Simulation summary

Calculations on bismuth tetroxide (BiO2) (space group C2/c) (+1.5% (100) biaxial strain) with optB88-vdW (remark: doubtful) yield a harmonic average of the effective mass of holes over crystal directions of 2.076 m_e. Calculations on Cd6SSeTe4 (space group P3m1) with Stillinger-Weber (force field) yield a lowest zone-center optical phonon frequency (negative if imaginary) of 27.95 cm-1. Calculations on Ru2CuAl (space group P4/mmm) with PET-OMat-S (machine-learned potential) yield a V/N of 13.2 Å3/atom. With PET-OMat-S (machine-learned potential), we obtain for Zr2PtNi3Si4 (space group P-4m2) an isotropic shear modulus μ (Hill approximation) of 58.64 GPa, a Young's modulus (Voigt–Reuss–Hill average) of 157.6 GPa, a single-crystal elastic constant C11 of 233.6 GPa, a single-crystal elastic constant C12 of 107.4 GPa, a single-crystal elastic constant C13 of 152.7 GPa and a single-crystal elastic constant C33 of 230.7 GPa. Calculations on BaC2 (space group C2/c) with PET-OMAD-S (machine-learned potential) yield a V/N of 22.7 Å3/atom. With rev-vdW-DF2, we obtain for zirconium triselenide (ZrSe3) (space group P2_1/m) (under +0.75% shear between [010] and [100]) an elastic strain energy of 0.099 meV/atom and a shear component of the stress tensor of 0.176 GPa. With MACE-MPA-0 (machine-learned potential), we obtain for HfGeSi2O8 (space group Pm) a lowest zone-center optical phonon frequency (negative if imaginary) of 131.1 cm-1. With HSE06+D3, we obtain for carbon ditelluride (CTe2) (space group P4_2/mnm) a V/N of 40.3 Å3/atom. Calculations on calcium selenide (CaSe) (space group R-3m) with HSE06+D3 yield an electron effective mass m* of 0.34 m_e. With r2SCAN0, we obtain for Ag5Se2Cl (space group C2/m) (+0.8% (001) biaxial strain) a calculated Eg^dir of 3.226 eV. With HSE06, we obtain for Pb5SnZnSe7 (space group R3m) a calculated E_gap of 0.59 eV. Calculations on CaSiCl6 (space group Fm-3m) with HSE06 yield a ΔEf of -1.48 eV per atom.